First-principles data

According to LAK on r²SCAN geometries, an O atom (neighbours Zn at 1.96 Å (which has 4 O), Zn at 1.99 Å (5 O), In at 2.08 Å (4 O), Zn at 2.16 Å (4 O); 3.14 Å from the defect) at an O vacancy holding one H (charge +1; as H on metal; the missing O was bonded to 2 In and 1 Ga; nearest metals Ga at 1.5 Å, In at 2.2 Å, In at 2.7 Å, Ga at 3.5 Å and Ga at 3.6 Å) in amorphous InGaZnO4 generated with a cooling rate of 270 K/ps (remark: such values missed their lab check; a learned potential made the glass) has a quadrupole coupling C_Q of ¹⁷O of -2.97 MHz and a field-gradient asymmetry η of 0.57.